Calculated properties

Sn2Si5C2Ge5 (#160), +2% uniaxial strain along [0001]
functional: GFN1-xTB (tight binding)
near-Fermi-level density of states (DOS, window half-width ≈ 0.4 eV): 0.167 states/eV per atom

Co3NiSi8 (#47)
functional: WC
near-Fermi-level density of states (DOS, window half-width ≈ 0.4 eV): 0.265 states/eV per atom

Mo4Se3Te5 (#6), -1% biaxial strain in the (001) plane
functional: PBE+D3(BJ)
near-Fermi-level density of states (DOS, window half-width ≈ 0.4 eV): 0.335 states/eV per atom
strain energy: 2.321 meV atom⁻¹
mean biaxial stress (tension positive): -1.568 GPa

Cs2LiMnC6N6 (#225)
functional: DFT-LDA
remark: doubtful
near-Fermi-level density of states (DOS, window half-width ≈ 0.4 eV): 0.233 states/eV per atom
spin polarisation in the vicinity of the Fermi level: -99.94 %